First-principles data

crystal & symmetry & functional & remark & formation energy [eV atom⁻¹] \\
\hline
La2Lu2Co2Sn5 & Cm & DFT-PBEsol & - & -0.59 \\
trigonal Cl$_{6}$Cs$_{2}$Pb & P-3m1, no. 164 & r2SCAN+D3(BJ) & doubtful: it includes the strain energy of another functional's geometry & -1.63 \\
Ca2LaYAg2Te6 & C2/m & DFT-PBEsol & - & -1.17 \\
monoclinic AgBi$_{2}$FS$_{3}$ & P2$_{1}$/m, no. 11 & DFT-PBEsol & - & -0.68 \\
YPd2Sb & P63/mmc & DFT-PBEsol & - & -0.92 \\
tetragonal Al$_{4}$AuPd & P4/mmm, no. 123 & MACE-MPA-0 (machine-learned potential) & - & -0.54 \\
monoclinic BiMnSe$_{3}$ & P2$_{1}$/m, no. 11 & DFT (LDA) & doubtful: it includes the strain energy of another functional's geometry & -0.31 \\
tetragonal AgInMg$_{2}$Se$_{4}$ & I-42m, no. 121 & optB88-vdW & - & -0.87 \\
monoclinic As$_{2}$BaP & C2/m, no. 12 & SCAN+rVV10 & doubtful: it includes the strain energy of another functional's geometry & -0.77 \\
monoclinic O$_{4}$WZn$_{2}$ & C2/c, no. 15 & SOGGA & doubtful: it includes the strain energy of another functional's geometry & -1.56 \\
triclinic Cd$_{3}$GaPd$_{8}$ & P1, no. 1 & PET-OMat-S (machine-learned potential) & - & -0.38 \\
orthorhombic Au$_{6}$Bi$_{3}$SbSn$_{2}$ & Amm2, no. 38 & DFT-HSE06 & - & 0.00 \\